Mg2Rb3F7 (space group No. 139); DFT-PBE; density: 3.82 g/cm³; energy above competing phases: 1 meV/atom; cohesive energy: 4.27 eV/atom